Simulation summary

Task: estimate the HISS result for Fe₂LiSi in Fm3̄m (remark: doubtful: the run may have ended in a false, metastable or unconverged electronic or spin state; without LO-TO splitting).
Answer: highest phonon wavenumber at q = 0 (without LO–TO splitting) 340 cm^-1

Q: What does r²SCAN give for HfSrO₃ in Cmcm ((001) plane strained biaxially by +1.5%)?
A: The frequency of the lowest Γ-point optical mode (negative values denote imaginary frequencies) is 46.51 cm^-1, the average electronic part of the relative permittivity is 4.025 and the orientationally averaged refractive index in the long-wavelength limit is 2.006.

Task: estimate the GGA-PBEsol result for ZnNa₂GeCl₆ in R3.
Answer: average electron effective mass 0.81 m0

Q: What does rev-vdW-DF2 give for Pt₆TiIn in P4/mmm?
A: The atomic volume is 15.8 Å^3/atom.